Compound & Case & Method & Remark & Infrared intensity (per cell, summed over both in-plane directions) [km/mol] \\
\hline
(101)-oriented alpha-cristobalite SiO2 with 4.9 Q3 Si-OH surface sites per nm² & band of the O-C stretch of CH3 bonded to O (the 3rd highest in wavenumber of 3 such; one mode per cell) at the reacting site before the step O-Hf(OMe)3* + H2O → O-Hf(OH)(OMe)2* + MeOH (earlier: Hf(OMe)4 monomer binds at O-H and loses OMe as MeOH), supercell cross-section 1.6 nm² & DFT (PBEsol) & not checked against measurements; rough, from few k-points & 240 \\